crystal, space group, system, theory, remark, ΔH_f [eV/atom]
MAX-phase Nb2GaC, -, -, PET-OMat-S (machine-learned potential), -, -0.55
ZrWC, P3m1, -, PET-MAD-S 1.6 (machine-learned potential), -, -0.42
TiSiGe2, P-4m2, 2:2 superlattice, MACE-MPA-0 (machine-learned potential), -, 0.30
Ir2Cu3Ni3, P2/m, 3 + 3 superlattice, PET-OMat-S (machine-learned potential), -, 0.07
H2CaCdO2Cl2, P3m1, 1:1 superlattice, SevenNet-0 (machine-learned potential), -, -1.68
Ge2SbScSe5, -, two-dimensional crystal, PET-MAD-S 1.6 (machine-learned potential), doubtful: it includes the strain energy of another functional's geometry, -0.65
VTaO4, I-4m2, -, GGA-PBEsol, -, -2.64
Mn6ZnHgCN, P4/mmm, 2 + 2 superlattice, GGA-PBE, -, -0.08